Computed values

formula & case & functional & remark & ⁶⁷Zn Fermi contact parameter a [MHz] & Zn-67 anisotropic HFCC A$_{dip}$ (A∥ = A$_{iso}$ + 2A_dip) [MHz] \\
\hline
OZn & missing Zn atom ($\mathrm{V_{Zn}}$), charge +1, spin 3/2, about C3v symmetry, nucleus: Zn with 4 O at 1.94 to 2.00 Å, 2.0 Å from the atom with the most spin, mean of 6 alike & HSE06 & the isotropic part lacks core polarization & -6.28 & -0.60 \\